compound, space group, case, functional, result, measured
orthorhombic In2BiTe3, Immm, -, r²SCAN+rVV10, average interband ε2 from 800 to 2500 nm 38.2; mean absorption cross section per unit volume of a small sphere in water at wavelengths from 700 to 1350 nm 4.2 μm² per μm³; mean absorption cross section per unit volume of a small sphere in water at wavelengths from 400 to 700 nm 11.8 μm² per μm³, -
BaPbTeO6, P312, -, HSE06 hybrid DFT, formation energy per atom -1.49 eV/atom, -
monoclinic ordered Hf0.5Zr0.5S3, Pm, -, r²SCAN+D4, "κ_lat along the highest-conductivity axis (T = 300 K, r2SCAN+rVV10) 21.9 W m-1 K-1", -
monoclinic Al2PbBr8, C2/m, (010) surface, r²SCAN+rVV10, surface energy 0.08 J/m², -
BaSrZr2O6, P4/mmm, (110) surface, r2SCAN meta-GGA, surface energy 1.29 J/m², -
tetragonal Mn2LaGe2, I4/mmm, -, r2SCAN meta-GGA, bulk elastic modulus 79 GPa, -
HgGaSbTe, R3m, -, HSE06+D3, net magnetization 0.00 μB per atom, -
orthorhombic InMgBr3, Pnma, -, DD-RSH-CAM with spin-orbit coupling, computed DD-RSH-CAM Eg(min. direct) − Eg(fundamental) 0.37 eV, -
La2GeSi2, Cmcm, (010) surface, r2SCAN meta-GGA, surface energy 0.71 J/m², -
rutile SnO2, P42/mnm, -, HSE06 hybrid DFT, computed Eg 2.92 eV, band gap = 3.7 eV (rutile)
Zn2SnGeP4, I-4, -, Boltzmann equation in r²SCAN, "wave-like tunneling fraction of the lattice thermal conductivity at room temperature from the Boltzmann transport equation with r2SCAN 0.24 %; max/min LTC anisotropy at room temperature (DFT-r2SCAN + BTE) 1.02; κ_lat along the lowest-conductivity axis (T = 300 K, BTE, r²SCAN) 31.99 W m-1 K-1; mean relative phonon linewidth at room temperature (r2SCAN) 0.6 %; average lattice thermal conductivity at room temperature (r2SCAN) 32.48 W m-1 K-1", -
orthorhombic magnesium tantalate, Pbcn, (010) surface, r2SCAN meta-GGA, surface energy 1.26 J/m², -
hexagonal HfYN, P-6m2, -, r2SCAN meta-GGA, "spectral bandwidth of optical hyperbolicity 0.00 eV; chroma C* 7; CIELAB L* 71; a* (redness/greenness) -3; b* color value (+ yellow, − blue) 6; plasma energy (minimum over polarisation directions) 2.51 eV", -
Y3Se2S2, C2/m, -, DFT (PBEsol), 300 K nanowire resistivity for a square cross section 8 nm on a side 46.4 μΩ·cm, -
triclinic As2OSe2, P-1, (01-1) surface, r²SCAN+rVV10, surface energy 0.27 J/m², -
γ-iron disilicide, -, -, r2SCAN meta-GGA, crystallographic density Dx 4.82 g/cc; formation energy with respect to competing phases 206 meV/atom; Fermi-level density of states 0.76 per eV per atom, "FeSi2 (Cmce): density = 4.94 g/cm³ (298 K, X-ray density)"
monoclinic BiGdSr2O6, P2_1/c, -, r2SCAN meta-GGA, mean atomic volume 15.1 Å³/atom, -
monoclinic Pt2La5, C2/c, (312) surface, r2SCAN meta-GGA, work function 2.86 eV, -
wurtzite boron phosphide, -, -, HSE06 hybrid DFT, "lattice contribution to the a-axis thermal conductivity at room temperature (HSE06 + BTE) 504.44 W m-1 K-1; lattice thermal conductivity κb at room temperature from HSE06 BTE calculations 504.44 W m-1 K-1; BTE-predicted c-direction phonon thermal conductivity κph at room temperature in HSE06 408.07 W m-1 K-1; Λ50 at room temperature (phonon BTE, HSE06) 721.9 nm; direction-averaged LTC in the isotopically pure limit at room temperature (phonon BTE at the HSE06 level) 519.77 W m-1 K-1; four-phonon scattering fraction for heat-carrying phonons at room temperature (BTE, HSE06) 2.0 %", "BP (F-43m): thermal conductivity = 540 W/(m K); BP (zincblende, F-43m): thermal conductivity = 4.6 W/(cm K), or 460 W/(m K)"
tetragonal BeCd4Te5, I-4, -, "PBEsol, with the gap widened to HSE06's", electronic part of the relative permittivity after widening the bandgap to that of HSE06 7.2; total (electronic + ionic) dielectric constant with the gap shifted to that of HSE06 10.2, -
AgAsSe, Pnma, (011) surface, r2SCAN meta-GGA, surface energy 0.31 J/m², -
Na2AsTe2, P212121, -, HSE06 hybrid DFT, computed Eg 1.72 eV, -
monoclinic yttrium oxytungstate, -, -, Boltzmann equation in r²SCAN, wave-like tunneling fraction of the lattice thermal conductivity at room temperature from the Boltzmann transport equation with r2SCAN 11.27 %; κph anisotropy (most conductive over least conductive direction) at room temperature in r2SCAN 1.39; lattice thermal conductivity along the least conductive direction at room temperature (r2SCAN) 4.10 W m-1 K-1; mean relative phonon linewidth at room temperature (r2SCAN) 1.9 %; mean κ_lat at room temperature obtained by solving the phonon Boltzmann equation with r2SCAN force constants 4.73 W m-1 K-1, -
tetragonal BeHgTe2, I-42d, -, Boltzmann equation in r²SCAN+rVV10, "wave-like tunneling fraction of the lattice thermal conductivity at room temperature from the Boltzmann transport equation with r2SCAN 5.22 %; max/min LTC anisotropy at room temperature (DFT-r2SCAN + BTE) 1.12; κ_lat along the lowest-conductivity axis (T = 300 K, BTE, r²SCAN) 1.57 W m-1 K-1; mean relative spectral width of the phonon modes at room temperature from Boltzmann transport theory at the r²SCAN level 2.41 %; mean κ_lat at room temperature obtained by solving the phonon Boltzmann equation with r2SCAN force constants 1.69 W m-1 K-1", -